Computed values

compound	case	theory	remark	transition-state energy (relative to the separated reactants) [eV]	activation barrier (from the adsorbed state) [eV]
a-SiO2 with a surface OH coverage of 4.1 per nm²	reaction [C2H3O2]* + Ru(EtCp)2 → EtCp* + [C2H3O2]Ru(EtCp) (Ru(EtCp)2 = bis(ethylcyclopentadienyl)ruthenium) at a full inhibitor layer of acetic acid (bound by AcOH + OH* → C2H3O2* + H2O; 3.4 per nm²), 1.45 nm² cell	r²SCAN+rVV10	not checked against measurements; from a constrained structure, not a true saddle; one patch of a glass that a learned potential made; the slab has a lower form	2.32	3.13